HSE06@PBE predicts that a (11-20) slab of wurtzite CdS (P6_3mc, #186) (8.3-Å-thick slab) has a computed minimum direct band gap of 2.747 eV. Experimentally, bulk CdS (wurtzite, P63mc) has a band gap of 2.42 eV (at Γ).